DFT results

| crystal | symmetry | method | remark | enthalpy of formation [eV per atom] | experiment |
|---|---|---|---|---|---|
| SnNiSb2 | R3m | PET-OMat-S (machine-learned potential) | - | 0.09 | - |
| ordered In0.75Ga0.25S | Pm | PBE+D3 | doubtful: it includes the strain energy of another functional's geometry | -0.61 | - |
| AlSc2N3 | I4/mmm | DFT-PBEsol | - | -1.74 | - |
| MgTlCl3 | P63/mmc | PET-OMAD-S (machine-learned potential) | - | -1.53 | - |
| GeSb2Se2Te2 | R3m | rVV10 | - | -0.17 | - |
| FeB-type TiSi | - | PET-OMAD-S (machine-learned potential) | - | -0.86 | formation enthalpy -39.2 kcal/mol (orthorhombic) |
| 2H-SiC | P63mc | DFT-PBE | doubtful: it includes the strain energy of another functional's geometry | -0.23 | SiC (3C, F-43m): formation enthalpy -62.7 kJ/mol (298 K) |
| 1T-TiSe2 | - | DFT-r2SCAN | doubtful: it includes the strain energy of another functional's geometry | -1.27 | - |